At the r2SCAN+rVV10 level, the etch step CHF3(g) → CHF2 (on 1 P) + F (on 1 Ga) (CHF3 breaking its C-F bond) on bare GaP(110) (1.25 nm² cell) (remark: not checked against measurements) shows an intrinsic activation energy (relative to the adsorbed reactant) of 1.19 eV, an ETS − E_separated reactants of 0.86 eV, a reverse activation barrier, Ea,rev of 1.86 eV and an overall barrier (largest rise from any state to a later one) of 1.19 eV.

According to HSE06-D3(BJ)//r2SCAN+rVV10, the etch step (*O)SiF3 + F(g) → *O• + SiF4(g) (F• breaking the last Si-O back bond, from the Si side; once the site has reacted with 1 HF) on amorphous SiO2 with 4.1 F per nm² (at a site where one Si atom starts bonded to F at 1.56, F at 1.56, F at 1.57, O at 1.60 Å, 1.45 nm² cell) (remark: this method missed its lab check on barriers; one patch of a glass that a learned potential made; one site of one small amorphous model; semilocal DFT tends to lower or remove radicals' barriers; the surface is metastable, as it has a lower form) has an intrinsic activation energy (relative to the adsorbed reactant) of 0.03 eV, an ETS − E_separated reactants of -0.02 eV, a reverse activation barrier relative to the adsorbed products of 0.78 eV and an overall energy barrier, desorption included (largest energy rise from any state to any later state) of 0.25 eV.

At the HSE06-D3(BJ)//r2SCAN+rVV10 level, the reaction O-HfCl3* + H2O → O-HfCl2(OH)* + HCl (co-reactant's ligand exchange; following O-H* + HfCl4 → O-HfCl3* + HCl; the grafted Hf is bonded to two O and one OH of the surface) on amorphous Ta2O5 with an areal OH density of 4.7 groups/nm² (surface cell area 1.27 nm²) (remark: r2SCAN+rVV10 missed its lab check on barriers; a lower path may exist; one patch of a glass that a learned potential made; other bonds change too; the barrier may be largely the molecule's release from another site) shows a kinetic barrier, largest minimum-to-TS energy rise of 0.85 eV and an ETS − E(separated reactants) of -0.03 eV.

According to HSE06-D3(BJ)//r2SCAN+rVV10, the reaction MoO2Cl* → MoO2* + Cl* (further dissociation; following MoO2Cl2 → MoO2Cl* + Cl*; the grafted Mo is bonded to one Si of the surface) on bare Si(100), with buckled dimers (p(2×2)) (1.18 nm² cell) (remark: not checked against measurements; a lower path may exist; a spin crossing wasn't calculated; its electronic state is in doubt; other bonds change too; the products lie above the transition state; the saddle covers only part of the step) has an energy barrier measured from the start of the path of 0.97 eV.

According to r2SCAN+rVV10, the ligand transfer F* + Al(CH3)3 → CH3* + AlF(CH3)2, which hands CH3 to a top Al atom (originally bonded to 2 O and 2 F; already with 2 CH3 in place of as many F) on fluorinated α-Al2O3 (0001) surface with an F coverage of 10.2 nm⁻² (surface unit cell of 1.37 nm²) (remark: this method missed its lab check on barriers; a lower path may exist; the barrier may be largely the molecule's release from another site; the starting surface has a lower form) has an intrinsic activation energy (relative to the adsorbed reactant) of 1.92 eV, an ETS − E_separated reactants of 0.75 eV and a reverse activation barrier relative to the adsorbed products of 0.22 eV.

According to RPBE//r2SCAN+rVV10, the reaction N-MoF5* + NH3 + NH3 → N-MoF4(NH2)* + NH3·HF (co-reactant's ligand exchange; following N-H* + MoF6 → N-MoF5* + HF; the grafted Mo is bonded to one N of the surface; one surface proton has also moved) on β-Si3N4(0001) with 6.0 surface NH2 and 6.0 surface NH species per square nanometre (surface cell area 1.50 nm²) (remark: r2SCAN+rVV10 missed its lab check on barriers; the relay never takes the proton) has a kinetic barrier, largest minimum-to-TS energy rise of 0.86 eV.

According to rev-vdW-DF2//r2SCAN+rVV10, the etch step *Ga + *OH + HBr(g) → *Ga-Br + H2O(g) (HBr turning OH into H2O) on hydroxylated β-Ga2O3(010) with 5.8 terminal and 5.8 bridging OH per nm² (1.37 nm² supercell) (remark: not checked against measurements; a barrierless path may exist; a higher saddle may lie on the way; the saddle covers only a later part of the step) has an activation energy Ea referenced to the path's starting point of 0.20 eV and an energy of the transition state with respect to the infinitely separated reactants of -0.77 eV.

At the HSE06-D3(BJ)//r2SCAN+rVV10 level, the reaction SiHCl3(g) → SiHCl2* + Cl* (dissociative adsorption; SiHCl2 goes to the Ge atom and Cl to the Sn atom) at the two atoms of one dimer (bare Ge and bare Sn) on H/Ge(001)-(2×1), H-covered everywhere but the reaction site (surface cell area 2.56 nm²) (remark: r2SCAN+rVV10 missed its lab check on barriers) shows an activation barrier from the adsorbed state of 0.63 eV, an ETS − E(separated reactants) of 0.01 eV, a barrier for the reverse reaction of 1.71 eV and an overall energy barrier (largest rise from any state to a later one) of 0.63 eV.

At the r2SCAN+rVV10 level, the etch step (*Si)SiH3 → *SiH + SiH2(g) (SiH2 leaving; once the site has reacted with 2 H2) on (100)-oriented Si0.5Ge0.5 with a 2×1 surface whose dimer atoms each carry one H (reactive Si, pre-reaction bond lengths H 1.48, H 1.48, H 1.49, Si 2.35 Å, 1.48 Å and 2.35 Å bonds broken, 1.22 nm² supercell) (remark: this method missed its lab check on barriers; one random arrangement of the alloy; the products lie above the transition state; the saddle covers only part of the step) shows an activation energy of 1.70 eV and an overall activation energy (maximum energy rise from any state to any later state, desorption included) of 2.77 eV.

According to HSE06-D3(BJ)//r2SCAN+rVV10, the etch step *AlF + HCl(g) → *AlF-Cl + H (on 1 N), where Cl is shared with Al (HCl splitting its H-Cl bond) on AlN(0001), with three F for every four top Al atoms (at a site with one Al that starts bonded to F at 1.67, N at 1.91, N at 1.93 and N at 1.93 Å, 1.00 nm² cell) (remark: not checked against measurements; a higher saddle may lie on the way; a lower path may exist; the molecule first splits at other atoms; the polar slab has an unscreened field; the saddle covers only a later part of the step) has an energy barrier from the adsorbed reactants to the transition state of 1.52 eV and an energy of the transition state with respect to the infinitely separated reactants of 0.32 eV.

According to RPBE//r2SCAN+rVV10, the reaction NH3(g) → NH2* + H* (dissociative adsorption) at the two atoms of one dimer (bare Ge and bare Ge) on Cl/Ge(001)-(2×1), Cl-covered everywhere but the reaction site (surface cell area 2.56 nm²) (remark: r2SCAN+rVV10 missed its lab check on barriers) has an activation barrier from the adsorbed state of 1.83 eV, an ETS − E(separated reactants) of 0.56 eV and a barrier for the reverse reaction of 1.06 eV.

At the rev-vdW-DF2//r2SCAN+rVV10 level, the ligand transfer F* + GaCl3 → Cl* + GaFCl2, which hands Cl to a top In atom (originally bonded to 6 F) on InF3(01-12) (1.17 nm² cell) (remark: r2SCAN+rVV10 missed its lab check on barriers; a higher saddle may lie on the way) shows an intrinsic activation energy (relative to the adsorbed reactant) of 0.76 eV, an ETS − E_separated reactants of -0.72 eV and a reverse activation barrier relative to the adsorbed products of 0.09 eV.